Calculated properties

Formula, System, Functional, Remark, "ΔE_seg for the lowest-energy segregation site, bulk Mo interstitial reference (negative = attractive) [eV]"
O at the bcc-Mo Σ17 (530)[001] symmetric tilt grain boundary, Γ = 1/0.87 atoms/nm², r²SCAN, this method missed its lab check, -2.30